First-principles data

[GGA-PBEsol] hydroxylated α-Al2O3(0001) surface with 15.3 bridging OH groups per nm², band of the O-H stretch of hydrogen-bonded OH bonded to two Al (the lower in wavenumber of 2 such; one mode per cell) at the reacting site before the step O-H* + O-Hf(OH)3* → (O)2Hf(OH)2* + H2O (earlier: HfCl4 binds at O-H and loses Cl as HCl, then H2O replaces the grafted group's Cl with OH, releasing HCl (three times)), simulation cell of 1.4 nm²: mean length of the stretching bonds = 0.992 Å
[GGA-PBEsol] amorphous InGaZnO4 surface with 6.9 OH groups per nm², band of the Ga-O stretch of OH bonded to Ga (one mode per cell) at the reacting site after the step O-H* + O-ZnEt* → (O)2Zn* + C2H6 (earlier: ZnEt2 binds at O-H and loses Et as C2H6), simulation cell of 1.2 nm² (remark: one small patch, and a learned potential made the glass; the product may have lower forms): mean length of the stretching bonds = 1.827 Å
[GGA-PBEsol] β-Si3N4(0001) with 6.0 NH2/nm² and 6.0 NH/nm², band of the antisymmetric N-H stretch of weakly hydrogen-bonded NH2 bonded to Si (the lower in wavenumber of 2 such; 2 modes per cell) at the reacting site after the step N-H* + HfI4 → N-HfI3* + HI, simulation cell of 1.5 nm² (remark: the product may have lower forms): mean length of the stretching bonds = 1.023 Å
[GGA-PBEsol] α-cristobalite SiO2(101) with 4.9 single silanols per nm², band of the symmetric Ru-C stretch of C bonded to O and Ru (one mode per cell) at the reacting site after the step O-H* + RuCpEt(CO)2 → O-Ru(C5H5)(CO)2* + C2H6, 1.6 nm² cell (remark: the product may have lower forms): mean length of the stretching bonds = 1.861 Å
[GGA-PBEsol] adsorbate-free Si(001)-(2x1), band of the symmetric Si-C stretch of C bonded to four Si (mixed with the motion of the slab's own bonds; skeletal bend at C bonded to four Si; one mode per cell) at the reacting site after the step SiH2Cl2(g) → SiHCl2* + H* (at the two atoms of one dimer (bare Si and bare C)), simulation cell of 2.4 nm² (remark: the product may have lower forms): mean length of the stretching bonds = 1.959 Å